Calculated properties

Formula  Space group  Functional  Result
tetragonal Mg2Y2CuAu3 intermetallic  I4mm, tetragonal  PET-MAD-S 1.6 (machine-learned potential)  compression modulus 75 GPa
tetragonal Cu2ZnAsS4  I-42m, tetragonal  r2SCAN meta-GGA  lattice parameter along the a axis 5.369 angstrom; unit-cell parameter c 10.71 angstrom; density 4.256 g/cc; average nearest-neighbour interatomic distance 2.301 angstrom